r2SCAN+rVV10 run on H-terminated Si(001)-(2×1), reaction GeH3SiH3(g) + H* → SiH3* + GeH4(g) (exchange with a surface group; the molecule's Si atom gives one of its own H atoms to the leaving group, and takes the surface's) at a surface Si atom, in-plane supercell area of 2.36 nm² finished: length of the new Si-Si bond in the product = 2.33 Å, length of the new Si-H bond in the product = 1.49 Å